First-principles data

Task: estimate the PBE result for a neutral H interstitial in zinc-blende SiGe (space group F-43m) (54-atom cell).
Answer: largest shift of a host atom 0.483 Å

Q: What does r²SCAN give for a neutral B interstitial (B_i) in orthorhombic RuB2 (24-atom simulation cell)?
A: The largest shift of a host atom is 0.139 Å.

Task: estimate the r2SCAN+D3(BJ) result for a neutral O interstitial in HfZrS3Se (space group P3m1) (24-atom cell).
Answer: largest shift of a host atom 0.943 Å

Q: What does PBEsol give for a neutral O interstitial (O_i) in Mg2InGa3O8 (space group R-3m, #166) (28-atom simulation cell)?
A: The largest shift of a host atom is 0.826 Å.

Task: estimate the r²SCAN result for a neutral Cu interstitial defect (Cu_i) in Ge5SiN8 (space group Pm, #6) (28-atom simulation cell).
Answer: largest shift of a host atom 0.395 Å

Q: What does PBEsol give for a neutral O interstitial defect (O_i) in ZrTaC2 (space group P4/mmm, #123) (32-atom simulation cell)?
A: The largest shift of a host atom is 0.389 Å.

Q: What does PBEsol give for a neutral H interstitial defect (H_i) in α-Ge (32-atom simulation cell)?
A: The largest shift of a host atom is 0.455 Å.

Q: What does PBEsol give for a neutral Al interstitial (Al_i) in wurtzite AlAs (space group P63mc, #186) (36-atom simulation cell)?
A: The largest shift of a host atom is 0.106 Å.